Simulation summary

formula & space group & case & method & remark & electron band mass [m_0] & experiment \\
\hline
ordered Ge0.5Si0.5SSe & C2 & +1% uniaxial deformation along [001], cell otherwise fixed & mBJ & - & 0.58 & - \\
ScAl2BN4 & P3m1 & - & r2SCAN meta-GGA & - & 0.83 & - \\
Bi2FeAlO6 & R3 & +2% isotropic strain within the (0001) plane & vdW-DF-cx & not the ground state & 3.93 & - \\
Al6Se5S & Cm & - & r2SCAN+D4 & doubtful & 0.46 & - \\
SnGe2SiO8 & Cmm2 & +2% biaxial strain in the (001) plane & DFT (PBE) & - & 0.23 & - \\
YInGa2O6 & Cm & +2.4% uniaxial deformation along [100], cell otherwise fixed & DFT (PBE) & - & 0.26 & - \\
PHF2 & P212121 & -2.25% biaxial strain in the (001) plane, other dimensions held & rev-vdW-DF2 & doubtful & 0.93 & - \\
Ga2AlSb3 & Imm2 & - & DFT (PBE) & doubtful: the gap is so narrow that the bands may be inverted & 0.01 & - \\
La4Zr3O12 & R-3 & [11-20], [0001] shear strain component = +3% & DFT (PBEsol) & - & 1.63 & - \\
potassium hexabromoselenate & Fm-3m & - & DFT (PBE) & - & 0.39 & - \\
PbMnCl2I2 & - & sheet, +1.2% biaxial strain in its plane & revPBE & doubtful & 2.98 & - \\
ordered InSe0.5S0.5 & R3m & - & SCAN & - & 0.12 & - \\
Ge4SeTe3 & C2/m & - & DFT (PBEsol) & doubtful: the gap is so narrow that the bands may be inverted & 0.03 & - \\
TeTiO4 & Cmmm & - & r2SCAN+rVV10 & - & 0.43 & - \\
cubic aluminum phosphide & - & constrained to the GaP lattice & PBE+SOC & - & 0.33 & - \\
CaPbTi2O6 & Pmm2 & - & mBJ & doubtful & 1.15 & - \\
Cd5Se2Te3 & I-4m2 & at 1 GPa & DFT (PBE) & - & 0.05 & - \\
Ca3SnSe4 & Pmmm & - & DFT-LDA & doubtful & 0.40 & - \\
corundum-type indium oxide & - & +3.6% (0001) biaxial strain, out-of-plane dimension fixed & DFT (PBE) & - & 0.10 & unstrained In2O3 (cubic, Ia-3): electron mass 0.3 m_e \\
scandium tantalate & I4_1md & - & r2SCAN meta-GGA & - & 0.95 & - \\
ordered In0.25Ga0.75N & Cm & +0.5% isotropic strain within the (100) plane & DFT (PBE) & - & 0.10 & - \\
Sc5InN6 & P2/m & - & DFT (PBEsol) & - & 0.25 & - \\
NaAuC2N2 & R-3 & - & DFT (PBEsol) & - & 0.20 & - \\
ordered PbZr0.5Ti0.5O3 & Pmm2 & - & PBEsol+U & - & 0.31 & - \\
K5Cl3Br2 & R-3m & +2.4% shear strain between [0001] and [11-20] & DFT (PBEsol) & - & 0.41 & - \\
Zr2PtNiSn2 & R3m & +1.5% [1-100] uniaxial strain & DFT (PBE) & doubtful & 0.89 & - \\
ordered Cs0.75Li0.25Ge & Pnma & - & DFT (PBEsol) & doubtful & 0.62 & - \\
yttrium tantalate & P-4m2 & - & r2SCAN meta-GGA & doubtful & 0.75 & - \\
B2PN & P-4m2 & - & PBE+D3 & - & 0.29 & - \\
CsRbO & F-43m & -1% isotropic strain within the (001) plane & r2SCAN meta-GGA & - & 0.36 & - \\
LiBiSCl2 & Cmcm & - & r2SCAN+D3(BJ) & - & 0.42 & - \\
Ba2LaTaO6 & R-3 & +4.5% isotropic strain within the (0001) plane & r2SCAN meta-GGA & - & 0.72 & - \\